{"compound": "amorphous indium zinc oxide with an atomic In:Zn ratio of 1:5", "system": "O atom (bonded to 4 Zn; 2.70 Å from the defect) at interstitial H (charge +1; as a hydroxyl; nearest metals Zn at 2.4 Å, Zn at 2.5 Å, Zn at 2.6 Å, Zn at 2.6 Å and Zn at 2.7 Å)", "method": "r²SCAN", "remark": "not checked against measurements; a learned potential made the glass; includes a lasting rearrangement of the glass; without the cell's charged background, about 0.2 eV higher per unit of positive charge; with the core hole its sign may differ", "O 1s binding energy shift without final-state effects, relative to the O average in the defect-free film [eV]": -0.47, "ΔE_B(O 1s, initial state) with respect to the same site in the defect-free cell [eV]": 0.16}
{"compound": "amorphous InGaZnO₄ quenched at 3 K/ps", "system": "O atom (bonded to 1 In, 1 Ga and 1 Zn; 3.12 Å from the defect) at an O vacancy (charge 0; the missing O was bonded to 3 In; nearest metals In at 1.9 Å, In at 2.0 Å, In at 2.1 Å, Zn at 2.9 Å and Ga at 3.4 Å)", "method": "r²SCAN", "remark": "not checked against measurements; a learned potential made the glass; with the core hole its sign may differ", "O 1s binding energy shift without final-state effects, relative to the O average in the defect-free film [eV]": -0.09, "ΔE_B(O 1s, initial state) with respect to the same site in the defect-free cell [eV]": 0.27}
{"compound": "amorphous In-Ga oxide (In:Ga = 3:1)", "system": "O atom (neighbours In at 2.08 Å (which has 5 O), In at 2.08 Å (5 O), In at 2.13 Å (6 O)), defect-free, quenched sample 2", "method": "r²SCAN", "remark": "not checked against measurements; a learned potential made the glass", "O 1s binding energy shift without final-state effects, relative to the O average in the defect-free film [eV]": 0.17}
{"compound": "amorphous oxide with a metal composition of In:Ga:Zn = 2:3:1", "system": "O atom (neighbours Ga at 1.83 Å (which has 4 O), Ga at 1.85 Å (4 O), In at 2.19 Å (6 O)), pristine, quenched model 1", "method": "r²SCAN", "remark": "not checked against measurements; a learned potential made the glass", "O 1s binding energy shift without final-state effects, relative to the O average in the defect-free film [eV]": 0.24}
{"compound": "amorphous oxide with a metal composition of In:Ga:Zn = 1:1:4", "system": "O atom (bonded to 2 In and 1 Zn; 3.16 Å from the defect) at an O vacancy (charge 0; the missing O was bonded to 4 Zn; nearest metals Zn at 1.7 Å, Zn at 1.8 Å, Zn at 2.0 Å, Zn at 2.1 Å and Zn at 2.8 Å)", "method": "r²SCAN", "remark": "not checked against measurements; a learned potential made the glass; with the core hole its sign may differ", "O 1s binding energy shift without final-state effects, relative to the O average in the defect-free film [eV]": 0.29, "ΔE_B(O 1s, initial state) with respect to the same site in the defect-free cell [eV]": -0.04}
{"compound": "amorphous oxide with a metal composition of In:Ga:Zn = 2:2:1", "system": "O atom (bonded to 1 In, 1 Ga and 1 Zn; 2.11 Å from the defect) at interstitial H (charge -1; as a hydroxyl; nearest metals Zn at 2.4 Å, Zn at 2.5 Å, In at 2.8 Å, In at 2.9 Å and In at 2.9 Å)", "method": "r²SCAN", "remark": "not checked against measurements; a learned potential made the glass; metals trap two of the electrons, and in HSE06 such forms are almost never as stable as charge +1; includes a lasting rearrangement of the glass; without the cell's charged background, about 0.2 eV higher per unit of positive charge; with the core hole its sign may differ", "O 1s binding energy shift without final-state effects, relative to the O average in the defect-free film [eV]": -0.21, "ΔE_B(O 1s, initial state) with respect to the same site in the defect-free cell [eV]": -0.09}
{"compound": "amorphous oxide with a metal composition of In:Ga:Zn = 3:1:2", "system": "O atom (bonded to 2 In and 2 Zn; 3.32 Å from the defect) at an O vacancy holding one H (charge +1; as H on metal; the missing O was bonded to 3 In and 1 Ga; nearest metals In at 2.0 Å, In at 2.2 Å, In at 2.3 Å, Ga at 2.8 Å and Zn at 3.2 Å)", "method": "r²SCAN", "remark": "not checked against measurements; a learned potential made the glass; without the cell's charged background, about 0.2 eV higher per unit of positive charge; with the core hole its sign may differ", "O 1s binding energy shift without final-state effects, relative to the O average in the defect-free film [eV]": 0.00, "ΔE_B(O 1s, initial state) with respect to the same site in the defect-free cell [eV]": 0.05}
{"compound": "amorphous indium zinc oxide with an atomic In:Zn ratio of 2:1", "system": "O atom (bonded to 4 In; 3.71 Å from the defect) at interstitial H (charge +1; as a hydroxyl; nearest metals In at 2.4 Å, In at 2.7 Å, In at 2.8 Å, In at 2.9 Å and In at 3.3 Å)", "method": "r²SCAN", "remark": "not checked against measurements; a learned potential made the glass; without the cell's charged background, about 0.2 eV higher per unit of positive charge; with the core hole its sign may differ", "O 1s binding energy shift without final-state effects, relative to the O average in the defect-free film [eV]": 0.29, "ΔE_B(O 1s, initial state) with respect to the same site in the defect-free cell [eV]": 0.07}
{"compound": "amorphous oxide with a metal composition of In:Ga:Zn = 1:3:2", "system": "O atom (bonded to 2 Ga and 1 Zn; 3.99 Å from the defect) at an O vacancy holding one H (charge +1; as H on metal; the missing O was bonded to 3 Ga; nearest metals Ga at 1.7 Å, Ga at 1.9 Å, Ga at 2.0 Å, Zn at 3.5 Å and Zn at 3.5 Å)", "method": "r²SCAN", "remark": "not checked against measurements; a learned potential made the glass; without the cell's charged background, about 0.2 eV higher per unit of positive charge; with the core hole its sign may differ", "O 1s binding energy shift without final-state effects, relative to the O average in the defect-free film [eV]": 0.18, "ΔE_B(O 1s, initial state) with respect to the same site in the defect-free cell [eV]": 0.00}
{"compound": "amorphous In-Ga-Zn oxide (In:Ga:Zn = 3:1:1)", "system": "O atom (of a hydroxyl; neighbours Zn at 2.14 Å (which has 4 O), In at 2.16 Å (6 O), In at 2.22 Å (6 O); H at 1.005 Å; 1.0 Å from the defect) at interstitial H (charge -1; as a hydroxyl; nearest metals Zn at 2.5 Å, Ga at 2.5 Å, Zn at 2.5 Å, In at 2.6 Å and In at 2.8 Å)", "method": "r²SCAN", "remark": "not checked against measurements; a learned potential made the glass; it may ionize in a larger cell; metals trap two of the electrons, and in HSE06 such forms are almost never as stable as charge +1; includes a lasting rearrangement of the glass; without the cell's charged background, about 0.2 eV higher per unit of positive charge; with the core hole its sign may differ", "O 1s binding energy shift without final-state effects, relative to the O average in the defect-free film [eV]": 0.19, "ΔE_B(O 1s, initial state) with respect to the same site in the defect-free cell [eV]": 0.20}
{"compound": "amorphous In-Ga oxide (In:Ga = 1:1)", "system": "O atom (bonded to 2 In and 2 Ga; 3.29 Å from the defect) at interstitial H (charge +1; as a hydroxyl; nearest metals Ga at 2.5 Å, Ga at 2.7 Å, In at 2.7 Å, In at 2.7 Å and Ga at 2.8 Å)", "method": "r²SCAN", "remark": "not checked against measurements; a learned potential made the glass; without the cell's charged background, about 0.2 eV higher per unit of positive charge; with the core hole its sign may differ", "O 1s binding energy shift without final-state effects, relative to the O average in the defect-free film [eV]": 0.13, "ΔE_B(O 1s, initial state) with respect to the same site in the defect-free cell [eV]": 0.30}
{"compound": "amorphous oxide with a metal composition of In:Ga:Zn = 2:1:1", "system": "O atom (bonded to 1 In, 1 Ga and 1 Zn; 3.25 Å from the defect) at an O vacancy (charge +2; the missing O was bonded to 1 In, 1 Ga and 1 Zn; nearest metals Ga at 2.1 Å, Zn at 2.1 Å, In at 2.3 Å, In at 3.7 Å and In at 3.8 Å)", "method": "r²SCAN", "remark": "not checked against measurements; a learned potential made the glass; without the cell's charged background, about 0.2 eV higher per unit of positive charge; with the core hole its sign may differ", "O 1s binding energy shift without final-state effects, relative to the O average in the defect-free film [eV]": 0.05, "ΔE_B(O 1s, initial state) with respect to the same site in the defect-free cell [eV]": 0.12}
{"compound": "amorphous In-Ga-Zn oxide (In:Ga:Zn = 5:1:6)", "system": "O atom (bonded to 4 In; 3.92 Å from the defect) at an O vacancy holding one H (charge -1; as H on metal; the missing O was bonded to 2 In and 2 Zn; nearest metals Zn at 1.9 Å, In at 2.1 Å, In at 2.1 Å, Zn at 2.5 Å and In at 3.2 Å)", "method": "r²SCAN", "remark": "not checked against measurements; a learned potential made the glass; it may ionize in a larger cell; metals trap two of the electrons, and in HSE06 such forms are almost never as stable as charge +1; without the cell's charged background, about 0.2 eV higher per unit of positive charge; with the core hole its sign may differ", "O 1s binding energy shift without final-state effects, relative to the O average in the defect-free film [eV]": 0.62, "ΔE_B(O 1s, initial state) with respect to the same site in the defect-free cell [eV]": 0.20}
{"compound": "amorphous gallium zinc oxide with an atomic Ga:Zn ratio of 5:1", "system": "O atom (bonded to 2 Ga and 1 Zn; 3.19 Å from the defect) at an O vacancy holding one H (charge -1; as H on metal; the missing O was bonded to 2 Ga and 1 Zn; nearest metals Ga at 1.2 Å, Ga at 1.8 Å, Zn at 2.5 Å, Ga at 3.3 Å and Ga at 3.3 Å)", "method": "r²SCAN", "remark": "not checked against measurements; a learned potential made the glass; metals trap two of the electrons, and in HSE06 such forms are almost never as stable as charge +1; without the cell's charged background, about 0.2 eV higher per unit of positive charge; with the core hole its sign may differ", "O 1s binding energy shift without final-state effects, relative to the O average in the defect-free film [eV]": -0.74, "ΔE_B(O 1s, initial state) with respect to the same site in the defect-free cell [eV]": -0.29}
{"compound": "In₂O₃ (amorphous)", "system": "O atom (bonded to 4 In; 3.92 Å from the defect) at interstitial H (charge -1; as H on metal; nearest metals In at 1.8 Å, In at 2.0 Å, In at 2.5 Å, In at 3.3 Å and In at 3.7 Å)", "method": "r²SCAN", "remark": "not checked against measurements; a learned potential made the glass; usually not the lowest form at this charge; without the cell's charged background, about 0.2 eV higher per unit of positive charge; with the core hole its sign may differ", "O 1s binding energy shift without final-state effects, relative to the O average in the defect-free film [eV]": 0.52, "ΔE_B(O 1s, initial state) with respect to the same site in the defect-free cell [eV]": 0.04}
{"compound": "amorphous indium zinc oxide with an atomic In:Zn ratio of 1:3", "system": "O atom (bonded to 2 In and 2 Zn; 3.56 Å from the defect) at interstitial H (charge -1; as a hydroxyl; nearest metals Zn at 2.2 Å, Zn at 2.3 Å, Zn at 2.4 Å, Zn at 2.6 Å and In at 2.8 Å)", "method": "r²SCAN", "remark": "not checked against measurements; a learned potential made the glass; it may ionize in a larger cell; metals trap two of the electrons, and in HSE06 such forms are almost never as stable as charge +1; without the cell's charged background, about 0.2 eV higher per unit of positive charge; with the core hole its sign may differ", "O 1s binding energy shift without final-state effects, relative to the O average in the defect-free film [eV]": 0.26, "ΔE_B(O 1s, initial state) with respect to the same site in the defect-free cell [eV]": 0.18}
{"compound": "amorphous oxide with a metal composition of In:Ga:Zn = 1:1:2", "system": "O atom (bonded to 1 In, 1 Ga and 1 Zn; to 1 In, 1 Ga and 2 Zn without the defect; 3.69 Å from the defect) at interstitial H (charge -1; as a hydroxyl; nearest metals In at 2.5 Å, In at 2.6 Å, Zn at 2.6 Å, Zn at 2.8 Å and In at 2.9 Å)", "method": "r²SCAN", "remark": "not checked against measurements; a learned potential made the glass; metals trap two of the electrons, and in HSE06 such forms are almost never as stable as charge +1; without the cell's charged background, about 0.2 eV higher per unit of positive charge; with the core hole its sign may differ", "O 1s binding energy shift without final-state effects, relative to the O average in the defect-free film [eV]": -0.28, "ΔE_B(O 1s, initial state) with respect to the same site in the defect-free cell [eV]": -0.38}
{"compound": "amorphous oxide with a metal composition of In:Ga:Zn = 1:2:1", "system": "O atom (bonded to 1 Ga and 2 Zn; to 1 In, 1 Ga and 1 Zn without the defect; 3.86 Å from the defect) at interstitial H (charge -1; as a hydroxyl; nearest metals In at 2.5 Å, In at 2.6 Å, In at 2.6 Å, Ga at 2.9 Å and In at 3.0 Å)", "method": "r²SCAN", "remark": "not checked against measurements; a learned potential made the glass; it may ionize in a larger cell; metals trap two of the electrons, and in HSE06 such forms are almost never as stable as charge +1; includes a lasting rearrangement of the glass; without the cell's charged background, about 0.2 eV higher per unit of positive charge; with the core hole its sign may differ", "O 1s binding energy shift without final-state effects, relative to the O average in the defect-free film [eV]": -0.74, "ΔE_B(O 1s, initial state) with respect to the same site in the defect-free cell [eV]": -0.20}
{"compound": "amorphous oxide with a metal composition of In:Ga:Zn = 4:2:3", "system": "O atom (neighbours Ga at 1.82 Å (which has 4 O), Ga at 1.85 Å (4 O), In at 2.07 Å (5 O); 2.33 Å from the defect) at an O vacancy (charge +2; the missing O was bonded to 2 In, 1 Ga and 1 Zn; nearest metals Ga at 2.0 Å, In at 2.1 Å, In at 2.5 Å, Zn at 2.6 Å and Zn at 3.2 Å)", "method": "r²SCAN", "remark": "not checked against measurements; a learned potential made the glass; without the cell's charged background, about 0.2 eV higher per unit of positive charge; with the core hole its sign may differ", "O 1s binding energy shift without final-state effects, relative to the O average in the defect-free film [eV]": 0.22, "ΔE_B(O 1s, initial state) with respect to the same site in the defect-free cell [eV]": 0.62}
{"compound": "amorphous In-Zn oxide (In:Zn = 1:1)", "system": "O atom (bonded to 3 In; 3.80 Å from the defect) at an O vacancy holding two H (charge 0; as two H on metals; the missing O was bonded to 4 In; nearest metals In at 2.1 Å, In at 2.2 Å, In at 2.2 Å, In at 2.3 Å and Zn at 3.5 Å)", "method": "r²SCAN", "remark": "not checked against measurements; a learned potential made the glass; with the core hole its sign may differ", "O 1s binding energy shift without final-state effects, relative to the O average in the defect-free film [eV]": -0.21, "ΔE_B(O 1s, initial state) with respect to the same site in the defect-free cell [eV]": 0.00}
{"compound": "amorphous oxide with a metal composition of In:Ga:Zn = 1:4:1", "system": "O atom (bonded to 1 In, 1 Ga and 1 Zn; 3.76 Å from the defect) at interstitial H (charge -1; as a hydroxyl; nearest metals Ga at 2.4 Å, Zn at 2.5 Å, Zn at 2.5 Å, Ga at 2.8 Å and In at 3.0 Å)", "method": "r²SCAN", "remark": "not checked against measurements; a learned potential made the glass; it may ionize in a larger cell; metals trap two of the electrons, and in HSE06 such forms are almost never as stable as charge +1; without the cell's charged background, about 0.2 eV higher per unit of positive charge; with the core hole its sign may differ", "O 1s binding energy shift without final-state effects, relative to the O average in the defect-free film [eV]": -0.08, "ΔE_B(O 1s, initial state) with respect to the same site in the defect-free cell [eV]": 0.08}
{"compound": "amorphous In-Zn oxide (In:Zn = 5:1)", "system": "O atom (bonded to 4 In; 3.04 Å from the defect) at an O vacancy (charge +2; the missing O was bonded to 4 In; nearest metals In at 2.1 Å, In at 2.2 Å, In at 2.4 Å, In at 2.8 Å and In at 3.6 Å)", "method": "r²SCAN", "remark": "not checked against measurements; a learned potential made the glass; without the cell's charged background, about 0.2 eV higher per unit of positive charge; with the core hole its sign may differ", "O 1s binding energy shift without final-state effects, relative to the O average in the defect-free film [eV]": 0.40, "ΔE_B(O 1s, initial state) with respect to the same site in the defect-free cell [eV]": 0.01}
{"compound": "amorphous indium gallium oxide with an atomic In:Ga ratio of 1:5", "system": "O atom (bonded to 3 Ga; 3.74 Å from the defect) at interstitial H (charge +1; as a hydroxyl; nearest metals Ga at 2.5 Å, Ga at 2.5 Å, Ga at 2.7 Å, Ga at 2.8 Å and Ga at 3.1 Å)", "method": "r²SCAN", "remark": "not checked against measurements; a learned potential made the glass; without the cell's charged background, about 0.2 eV higher per unit of positive charge; with the core hole its sign may differ", "O 1s binding energy shift without final-state effects, relative to the O average in the defect-free film [eV]": 0.35, "ΔE_B(O 1s, initial state) with respect to the same site in the defect-free cell [eV]": 0.09}
{"compound": "amorphous oxide with a metal composition of In:Ga:Zn = 10:1:1", "system": "O atom (bonded to 4 In; 2.69 Å from the defect) at an O vacancy (charge 0; the missing O was bonded to 3 In; nearest metals In at 1.7 Å, In at 2.1 Å, In at 2.1 Å, In at 3.1 Å and In at 3.6 Å)", "method": "r²SCAN", "remark": "not checked against measurements; a learned potential made the glass; with the core hole its sign may differ", "O 1s binding energy shift without final-state effects, relative to the O average in the defect-free film [eV]": 0.41, "ΔE_B(O 1s, initial state) with respect to the same site in the defect-free cell [eV]": 0.28}